Calculated properties

compound, symmetry, theory, highest linear electro-optical (Pockels) coefficient [pm/V], max. electro-optic FOM (n³r) [pm/V], highest n³r normalized by the relative permittivity in the field direction [pm/V]
Ca2In2O5, Ima2, r2SCAN, 2.51, 19.4, 1.42
CaLaGa3OS6, P21, r2SCAN, 1.68, 19.1, 1.76